Simulation summary

Q: What does HSE06@PBE give for the (110) surface plane of gallium arsenide (GaAs) (10.2 Å film)?
A: The calculated lowest direct band-gap energy E_dir is 1.480 eV.
As measured, bulk GaAs (F-43m) has a band gap of 1.35 eV (direct).

Q: What does DFT-HSE06 give for tetragonal InAlN2(110) surface (space group I-42d) (10.0 Å film)?
A: The calculated lowest direct band-gap energy E_dir is 2.356 eV.
Experimentally, Al0.5In0.5N (alloy, wurtzite, P63mc) has an optical gap of 2.56 eV (film, sputtered on sapphire, degenerate n-type 10^20-10^21 cm-3, Burstein-Moss shifted).

Task: estimate the PBE0@PBE result for a sheet of In5GaTe3Se3 (space group Cm) (2 layers).
Answer: calculated lowest direct band-gap energy E_dir 2.242 eV

Task: estimate the LDA (VWN) result for 3R-tungsten disulfide (space group R3m).
Answer: calculated lowest direct band-gap energy E_dir 1.912 eV
As measured, it has a smallest direct gap of 2.06 eV (3R, 77 K, A exciton transition energy, exciton binding not added).